Simulation summary

compound & system & functional & remark & result \\
\hline
amorphous oxide with a metal composition of In:Ga:Zn = 2:1:3 & Ga atom (bonded to 4 O at 1.84 to 1.89 Å) (the lower in coupling of 2 such), quenched structure 2, no defects & r²SCAN & such values missed their lab check; a learned potential made the glass & quadrupole interaction constant C_Q of the ⁷¹Ga nucleus -10.4 MHz; EFG asymmetry parameter η 0.73 \\
pristine β-Si$_3$N$_4$(0001) & surface N atom (bonded to 2 Si, and to Zn of the adsorbate; 0.2 Å below the adsorbate-free surface's top heavy atom; N-Si 1.69 to 1.73 Å, N-adsorbate Zn 1.95 Å) beside reacted ZnEt2 (split into C2H5Zn (on N and Si) and C2H5 (on Si)), adsorbate coverage of 0.67 per nm² & HSE06 ΔSCF on r2SCAN+rVV10 geometries & its lab check passed, but had no case like this; the surface is metastable, as it has a lower form; other products may be lower & N 1s BE (vs. E$_{vac}$ of the adsorbate-free surface, one-point calibration to experiment) 402.14 eV; N 1s relative binding energy (substrate line set to zero) -0.52 eV \\